We ran r²SCAN+rVV10 with HSE06 band edges on the HfS2(0001) (P-3m1)/La4Ti3O12(0001) (R-3) interface and found that its valence band step from the substrate to the film is -0.396 eV and its conduction band step from the substrate to the film is -3.05 eV.
We ran r²SCAN+rVV10 with HSE06 band edges on the Ta2O5(100) (C2/c)/Te(10-10) (P3121) interface and found that its valence band step from the substrate to the film is -3.85 eV and its conduction band step from the substrate to the film is 0.422 eV.
When the MgO(100) (Fm-3m)/ZnSnSb2(100) (I-42d) interface is calculated with r²SCAN+rVV10 with HSE06 band edges, the valence band step from the substrate to the film is -1.71 eV and the conduction band step from the substrate to the film is 4.62 eV.
We ran r²SCAN+rVV10 with HSE06 band edges on the KBr(100) (Fm-3m)/BaSiO3(001) (P212121) interface and found that its valence band step from the substrate to the film is 0.203 eV and its conduction band step from the substrate to the film is -0.741 eV.